Formula	Case	Theory	Remark	Result
bare amorphous HfO₂	recoil ejection of O from the surface, O sitting 2.20 Å below the top atom, 4-fold coordinated to substrate Hf, one run after a 11.48 eV kick straight out along the normal, lateral cell area 1.19 nm², 0 K	r²SCAN molecular dynamics	a learned potential made the glass	potential energy gained by the system at time 48.05 fs 9.35 eV; potential energy gained by the system at time 61.43 fs 9.70 eV; potential energy gained by the system at time 73.87 fs 10.05 eV
amorphous SiO₂ with 4.1 nm⁻² Si-CH₃	one impact of a neutral 15 eV Ar atom, θ = 0°, aim point 0.1 Å from the topmost Si atom, impact parameters 1.28 Å to H at 1.7 Å above the top and 1.40 Å to C at 0.8 Å above the top, T = 0 K, depth positive below the host's topmost atom and negative above	r²SCAN molecular dynamics	the total energy wasn't well conserved; one trajectory, not a mean; a learned potential made the glass	potential energy gained by the system at time 196 fs 6.14 eV; potential energy gained by the system at time 519.7 fs 3.23 eV
I/Cu(111) at a coverage of 4.6 atoms/nm²	recoil ejection of I from the surface, outermost I atom with 3 I-Cu bonds to the surface, 3.092 eV recoil along the outward surface normal, 0.66 nm² cell, 0 K, single trajectory	r²SCAN molecular dynamics	-	potential energy gained by the system at time 24.76 fs 0.46 eV; potential energy gained by the system at time 53.92 fs 1.15 eV; potential energy gained by the system at time 88.66 fs 1.77 eV; potential energy gained by the system at time 124.53 fs 2.17 eV; potential energy gained by the system at time 178.34 fs 2.47 eV; potential energy gained by the system at time 250.08 fs 2.56 eV